First-principles data

| Compound | Symmetry | Functional | Result |
|---|---|---|---|
| Cs2HgCdF6 | Fm-3m | r²SCAN | volume 18.6 Å³/atom |
| Lu3Mg2N4 | R-3m | GGA-PBEsol | bulk modulus 151 GPa |
| CoAsS | Pmn21 | r2SCAN+rVV10 | formation energy -0.52 eV/atom |
| Zn2AlSbS2 | Cmc21 | r²SCAN | formation energy -0.71 eV/atom |